Within PBEsol ΔSCF on r2SCAN+rVV10 geometries, an N atom (bonded to H, and to 2 Al and Ni of the surface) of intact adsorbed NH on bare NiAl(110) (coverage 1.08 per nm²) (remark: not checked against measurements) is found to have a ΔEB(N 1s) relative to N bound to 3 H in NH3(g), with the adsorbate-free work function φ added to the Fermi-referenced EB of -3.71 eV.

Within rev-vdW-DF2, the reaction BF2* → BF* + F* on Ru(0001) (remark: not checked against measurements) is found to have a reaction energy for separately adsorbed reactants and products of 0.15 eV.